Simulation summary

HSE06//r2SCAN+rVV10 gives HBr-covered InP(110) (4.1 HBr/nm², initially bare) (1.47 nm² surface cell) (remark: r2SCAN+rVV10 missed its lab check on level shifts) a shift of the vacuum level from the unmodified surface (against the potential deep in the slab) of 1.15 eV. scalar-relativistic r2SCAN predicts that an isolated pair of neutral I and Bi atoms (lowest electronic state found, positive if the Bi end is positive) has a dipole moment (2.6 Å apart) of 1.41 D. ωB97X-D3(BJ) predicts that gaseous CFClBrI⁻ (doublet, anion of: bromochlorofluoroiodomethane) has a Br-C-I angle of 114 degrees, a Cl-C-F angle of 108 degrees, a Cl-C-I angle of 112 degrees and a F-C-I angle of 106 degrees. r2SCAN+rVV10 gives the band of the antisymmetric C-H stretch of CH3 bonded to three Ru (one mode per cell) at the reacting site before the step Me* + H* → CH4 (earlier: CH4 dissociates at a bond to H) on bare (0001)-oriented Ru (cell area 1.0 nm²) (remark: such values missed their lab check in r2SCAN+rVV10) a harmonic wavenumber of 2793 cm-1, an anharmonic wavenumber (Morse estimate) of 2644 cm-1 and a harmonic wavenumber with D in place of H of 2061 cm-1. rev-vdW-DF2//r2SCAN+rVV10 predicts that HfCl4 adsorbed on a full inhibitor layer of 1,2-ethanedithiol (bound by ethanedithiol → C2H4* + 2 S* + H2; 2.0 per nm²), less one molecule per cell, on bare (110) face of tungsten (1.48 nm² supercell) (remark: not checked against measurements) has a molecular adsorption energy (negative if bound) of -1.95 eV. DFT-HSE06 predicts that a lanthanum dopant on an aluminum site in α-Al2O3 (R-3c, #167) (charge +2, spin 1, about C1 symmetry, nucleus: O with 4 Al at 1.86 to 1.99 Å, 2.57 Å from the atom with the most spin) has a principal ¹⁷O hyperfine value (smallest in size) of 0.68 MHz, a principal ¹⁷O hyperfine value (middle in size) of 0.82 MHz, a principal ¹⁷O hyperfine value (largest in size) of -8.56 MHz and a core-polarization part of the isotropic ¹⁷O hyperfine coupling of 2.49 MHz. DFT-HSE06 predicts that wurtzite Al0.75Sc0.25N with 2.08% Mg on the cation sublattice and 2.08% O on the anion sublattice (0 GPa, Al35Sc12MgN47O quasirandom supercell, single configuration, one polar domain) (remark: the same calculation in r2SCAN+rVV10 missed its lab check) has a piezoelectric constant d33 of 16.1 pm/V, a piezoelectric constant d31 of -6.0 pm/V, a piezoelectric constant d15 of -2.6 pm/V and a piezoelectric constant d33,f of a clamped film (along c) of 9.67 pm/V. DFT-PBEsol gives interstitial indium diffusion in rutile SnO2 (P42/mnm, #136) (path: the lowest for long-range travel along one line, charge +3) (remark: a rival form or path lies close; not checked against measurements) a lowest principal value of the saddle's elastic dipole less the ground state's orientation average (positive if it expands the crystal) of -0.8 eV, a middle principal value of the saddle's elastic dipole less the ground state's orientation average (positive if it expands the crystal) of 0.5 eV and a highest principal value of the saddle's elastic dipole less the ground state's orientation average (positive if it expands the crystal) of 0.5 eV. RPBE on r2SCAN geometries gives Mo on Ni's site in amorphous Ni60Nb40 (mean over sites) (remark: not checked against measurements; a learned potential made the glass; only 1 site gave a value; sites were chosen for an easy hop of the host's atom) a binding energy to a neighbouring Ni vacancy (positive if they attract) of -0.01 eV and a barrier to hop into a neighbouring Ni vacancy of 0.07 eV. r2SCAN + Landauer transport predicts that the CsCl-type RhAl(110) / N-terminated rock-salt TaN(111) (7 atomic planes) / CsCl-type RhAl(110) junction (bottom-to-top order, 8:12:8 commensurate interface supercell (surface cells per layer), max. strain 2.9%, layer-to-layer twist of close-packed rows 7°, then 7°) (remark: this method missed its lab check on sharp joins of pure metals; an idealized interface; a layer is distorted or partly rebuilt) has a specific resistance of 15.4 fΩ m², a mean electron reflection probability of 86.0 % and a Landauer conductance per area of 0.05598 ×10¹⁵ S/m². DFT-r2SCAN gives an O atom (bonded to 2 Ga and 1 Zn; 3.58 Å from the defect) at interstitial H (charge +1; as a hydroxyl; nearest metals Ga at 2.4 Å, Ga at 2.5 Å, Ga at 2.5 Å, Ga at 2.7 Å and In at 3.2 Å) in amorphous mixed oxide of indium, gallium and zinc in the atomic proportions 1:3:2 (remark: such values missed their lab check; a learned potential made the glass) a quadrupole coupling C_Q of ¹⁷O of 5.38 MHz and a field-gradient asymmetry η of 0.18. rev-vdW-DF2 predicts that Mo(CH3)Cl3(ads) on Mo(111) (remark: some starts fell apart, so it may be short-lived) has a net Bader charge on the adsorbate of -1.69 e, a work function change on adsorption (one adsorbate per 1.2 nm²) of 0.10 eV and a highest harmonic wavenumber of the adsorbate of 2928 cm-1. PBEsol (partly with r2SCAN force constants) + T-matrix and Boltzmann transport predicts that a zinc dopant on a silicon site in 4H-SiC (P63mc, #186) (4H structure, hexagonal Si lattice site, charge-neutral, spin moment 2 μ_B, orientation-averaged) (remark: the same calculation in r2SCAN missed its lab check; leaves out scattering by the defect's spin or reorientation; rough, as its electronic state depends on the k-points; sensitive to a small gap between the defect's levels) has a lattice thermal conductivity at 300 K (1e17 defects/cm³) of 422 W/(m K), a lattice thermal conductivity at 300 K (1e18 defects/cm³) of 398 W/(m K), a lattice thermal conductivity at 300 K (1e19 defects/cm³) of 310 W/(m K) and a lattice thermal conductivity at 300 K (1e20 defects/cm³) of 165 W/(m K). CCSD(T)//ωB97X-D3(BJ) predicts that gaseous TaCl3I (name: trichloroiodotantalum) (remark: not checked against measurements; probably a little low, as the bonds to iodine come out too short) has a vertical electron affinity of 1.68 eV and an anion vertical detachment energy of 2.25 eV. DFT-HSE06 predicts that an extra oxygen atom in an interstitial position near the boundary between Al2O3 (amorphous) and In2O3(001) (bixbyite) (1.9 Å from interface 2 in a-Al2O3, coordinated by 2 Al and 1 In in the +2 charge state and by 4 Al in the -2 charge state) (remark: one site in one model; a metastable level; the glass itself may hold the carrier; the defect moves or rebonds away from this site; its depth differs with its charge; this method missed its lab check; includes rebonding) has a vertical level above valence band of bixbyite In2O3 (charge -2 to -1) of 0.59 eV, a relaxation energy after the vertical transition (charge -2 to -1) of 1.74 eV and a mass-weighted displacement ΔQ between the charge states (-1/-2) of 13.8 amu^½ Å. r2SCAN+rVV10//rev-vdW-DF2 gives the elementary step Si2H6(ads) + I(ads) → SiH3SiH2(ads) + HI(ads) on tetragonal MoSi2(112) with Si termination (remark: the same calculation in rev-vdW-DF2 missed its lab check) an activation barrier from the separately adsorbed reactants of 1.12 eV. r2SCAN-D4//PBE0-D3(BJ) gives the gas-phase reaction AlH2(NCO) → AlH2 + NCO (remark: not checked against measurements) a bond dissociation enthalpy at 298 K of 501.9 kJ/mol. r2SCAN+rVV10 predicts that HF adsorbed on clean Si(100)-p(2×2) with tilted dimers, 6.8 molecules nm⁻² (1.18 nm² surface cell) (remark: a rebuilt layer, which a real surface needn't reach; this method missed its lab check on level shifts) has a highest occupied level of the slab (relative to vacuum) of -6.23 eV and a lowest unoccupied level of the slab (relative to vacuum) of -4.62 eV. DFT-PBEsol predicts that the Mn solute atom at the (111) surface of Cu (Fm-3m, #225) (substitutional Mn on a first-layer Cu site at the terrace center, unreconstructed (557) with {100}-microfaceted (A) steps, terrace width 12.4 Å, Mn spacing 7.6 Å parallel to the step) has a height above the unrelaxed terrace of 0.11 Å and a shortest Mn-Cu distance of 2.53 Å. PBE0-D3(BJ) gives the gas-phase reaction CoCp(cod) + H2 → CoH(cod) + CpH (cod: 1,5-cyclooctadiene) (remark: not checked against measurements; the products need a change of spin; oxidative addition wasn't searched) an activation enthalpy at 298 K (one step, from separated reactants) of 204.2 kJ/mol and an activation entropy at 298 K and 1 bar (one step, from separated reactants) of -104 J/(mol K). r2SCAN on r2SCAN+rVV10 geometries predicts that the reaction B-C + HF → B-F + H-C of one molecule with one B-C bond in a-SiBCN containing 8 at.% H (Si28B24N54C8H10 cell) (at one 1.64 Å bond picked for a low product, with the attacked B bonded to 1 N and 2 C, and the leaving C to 2 B and 2 Si at angles of 91°, 117° and 121° to the bond) (remark: the same calculation in r2SCAN+rVV10 missed its lab check on reaction energies; the glass is a bond-switching model; this glass's gap and easiest reactions may be those of defects; the molecule splits at another bond first) has a reaction energy (from the free gas and the empty glass, negative if favourable) of -2.24 eV. ωB97X-D3(BJ) gives gaseous BF (name: boron monofluoride) a Hirshfeld charge on the B atom of 0.08 e and a Hirshfeld charge on the F atom of -0.08 e. DFT-r2SCAN gives a Si dangling bond (backed by two Si and one Ge, a centre of the Pb family) near the interface of Si0.75Ge0.25(001)/SiO2 interface with Si0.75Ge0.25 pseudomorphically strained to Si (0.9 Å into the Si0.75Ge0.25 from interface 1, total charge 0, reaction: Si• + HF → Si-F + H) (remark: one path at one site in one model; the released atom ends up bonded, not free; not checked against measurements) a forward barrier of 1.44 eV. RPBE-D3(0) on r2SCAN+rVV10 geometries predicts that a single Br atom on a freestanding 1H-WS2 monolayer with one S vacancy in the top surface (where it lands from above) has a net spin moment of 1 μB.